C<sub>22</sub>H<sub>26</sub>N<sub>4</sub>O<sub>2</sub>S<sub>2</sub> in P-1, #2 / r²SCAN+rVV10 / atomic volume: 9 Å^3/atom